First-principles data

crystal	system	theory	remark	result
Hf0.75Zr0.25O2:Ge (Pca2₁, Ge on 6.25% of cation sites)	stress-free, one quasi-random Hf23Zr7Ge2O64 cell, single domain, axis 1 the long one and 3 along the polarization as counted from fluorite	PBEsol	not checked against measurements	piezoelectric constant e33 -1.66 C/m²; piezoelectric constant e31 -2.48 C/m²; piezoelectric constant e32 -1.76 C/m²; piezoelectric constant e15 -0.48 C/m²; piezoelectric constant e24 0.80 C/m²
wurtzite GaN co-doped with Ca (25% of cation sites) and Nb (12.5% of cation sites)	stress-free, one quasi-random Ga30Ca12Nb6N48 cell, single domain	HSE06	not checked against measurements; functionals disagree widely	piezoelectric constant e33 -0.12 C/m²
(Mg, Hf)-codoped wurtzite AlN (25% and 25% of cation sites, respectively) with consecutive basal planes filled in turn by the dopants	stress-free, Al24Mg12Hf12N48 cell, single domain	LDA	not checked against measurements	piezoelectric constant e33 1.62 C/m²; piezoelectric constant e31 -0.52 C/m²; piezoelectric constant e15 -0.43 C/m²; piezoelectric constant e31,f of a clamped film -1.39 C/m²
polar orthorhombic (Pca21) Hf0.5Zr0.5O2 with Sc on 3.12% of the cation sites and F on 1.56% of the anion sites	stress-free, one quasi-random Zr16Hf15ScO63F cell, single domain, axis 1 the long one and 3 along the polarization as counted from fluorite	HSE06	not checked against measurements	piezoelectric constant e33 -1.29 C/m²; piezoelectric constant e31 -1.90 C/m²; piezoelectric constant e32 -1.56 C/m²; piezoelectric constant e15 -0.33 C/m²; piezoelectric constant e24 0.56 C/m²
polar o-HfO2 co-doped on the cation sublattice with Mg (6.25%) and Nb (12.5%)	stress-free, one quasi-random Hf26Nb4Mg2O64 cell, single domain, axis 1 the long one and 3 along the polarization as counted from fluorite	PBEsol	not checked against measurements	piezoelectric constant e33 -1.39 C/m²; piezoelectric constant e31 -2.07 C/m²; piezoelectric constant e32 -1.60 C/m²; piezoelectric constant e15 -0.27 C/m²; piezoelectric constant e24 0.69 C/m²
polar o-HfO2 co-doped on the cation sublattice with Mg (6.25%) and W (6.25%)	stress-free, one quasi-random Hf28Mg2W2O64 cell, single domain, axis 1 the long one and 3 along the polarization as counted from fluorite	LDA	not checked against measurements	piezoelectric constant e33 -1.50 C/m²; piezoelectric constant e31 -1.60 C/m²; piezoelectric constant e32 -1.34 C/m²; piezoelectric constant e15 -0.22 C/m²; piezoelectric constant e24 0.71 C/m²
wurtzite ZnO co-doped with Na (8.33% of cation sites) and B (8.33% of cation sites)	stress-free, one quasi-random Zn40Na4B4O48 cell, single domain	HSE06	not checked against measurements	piezoelectric constant e33 1.35 C/m²; piezoelectric constant e31 -0.44 C/m²; piezoelectric constant e15 -0.38 C/m²; piezoelectric constant e31,f of a clamped film -1.10 C/m²
S-doped wurtzite ZnO (8.33% anion substitution)	stress-free, Zn48O44S4 cell, single domain	LDA	not checked against measurements	piezoelectric constant e33 1.26 C/m²; piezoelectric constant e31 -0.63 C/m²; piezoelectric constant e15 -0.50 C/m²; piezoelectric constant e31,f of a clamped film -1.26 C/m²
wurtzite ZnS with Mg on 50% of the cation sites	stress-free, one quasi-random Zn24Mg24S48 cell, single domain	r2SCAN	not checked against measurements	piezoelectric constant e33 0.41 C/m²; piezoelectric constant e31 -0.21 C/m²; piezoelectric constant e15 -0.16 C/m²; piezoelectric constant e31,f of a clamped film -0.37 C/m²
polar orthorhombic (Pca21) Hf0.25Zr0.75O2 with Mg on 6.25% of the cation sites and compensating vacancies on 3.12% of the O sites	stress-free, one quasi-random Zr23Hf7Mg2O62 cell, single domain, axis 1 the long one and 3 along the polarization as counted from fluorite	PBEsol	not checked against measurements	piezoelectric constant e33 -0.75 C/m²; piezoelectric constant e31 -0.56 C/m²; piezoelectric constant e32 -1.13 C/m²; piezoelectric constant e15 0.00 C/m²; piezoelectric constant e24 0.75 C/m²
polar orthorhombic (Pca21) ZrO2 with Ba on 3.12% of the cation sites and W on 3.12% of the cation sites	stress-free, one quasi-random Zr30BaWO64 cell, single domain, axis 1 the long one and 3 along the polarization as counted from fluorite	PBEsol	not checked against measurements	piezoelectric constant e33 -1.89 C/m²; piezoelectric constant e31 -2.39 C/m²; piezoelectric constant e32 -1.82 C/m²; piezoelectric constant e15 -0.30 C/m²; piezoelectric constant e24 0.86 C/m²
wurtzite-structure ZnO with 2.08% cation-site occupancy by zirconium and 2.08% charge-compensating metal-site vacancies	stress-free, one quasi-random Zn46ZrO48 cell, single domain	LDA	not checked against measurements	piezoelectric constant e33 1.42 C/m²; piezoelectric constant e31 -0.64 C/m²; piezoelectric constant e15 -0.49 C/m²; piezoelectric constant e31,f of a clamped film -1.38 C/m²